DFT results

When GaAlN2 (space group Pmc21) is calculated with GGA-PBEsol, the cell length a is 3.148 Å, the lattice parameter b is 5.441 Å and the c lattice constant is 5.097 Å.
When C incorporated on the N sublattice (next to 4 Nb and 2 Ta) in N2NbTa (space group Imm2) (site fraction 1/16) is calculated with r²SCAN, the cell length a is 2.949 Å, the lattice parameter b is 11.51 Å, the c lattice constant is 5.115 Å, the average nearest-neighbor distance at the 6-coordinate dopant site is 2.220 Å and the lattice volume change on a per-atom basis is 0.293 %.